[DFT (r2SCAN)] K2O7Si2Sn2 (space group P-3m1): vib. free energy (50 K) = 71 meV per atom, vib. free energy (100 K) = 69 meV per atom, vib. free energy (200 K) = 57 meV per atom, vib. free energy (298 K) = 38 meV per atom, vib. free energy (600 K) = -56 meV per atom, vib. free energy (1000 K) = -234 meV per atom
[DFT (r2SCAN)] LaBO3 (space group Pnma): vib. free energy (50 K) = 90 meV per atom, vib. free energy (100 K) = 88 meV per atom, vib. free energy (200 K) = 79 meV per atom, vib. free energy (298 K) = 64 meV per atom, vib. free energy (600 K) = -17 meV per atom, vib. free energy (1000 K) = -175 meV per atom
[DFT (r2SCAN)] HgK2O2 (space group I4/mmm): vib. free energy (50 K) = 38 meV per atom, vib. free energy (100 K) = 33 meV per atom, vib. free energy (200 K) = 12 meV per atom, vib. free energy (298 K) = -18 meV per atom, vib. free energy (600 K) = -153 meV per atom, vib. free energy (1000 K) = -390 meV per atom
[DFT (r2SCAN)] BaAgB9O15 (space group R3c): vib. free energy (50 K) = 121 meV per atom, vib. free energy (100 K) = 120 meV per atom, vib. free energy (200 K) = 112 meV per atom, vib. free energy (298 K) = 100 meV per atom, vib. free energy (600 K) = 36 meV per atom, vib. free energy (1000 K) = -94 meV per atom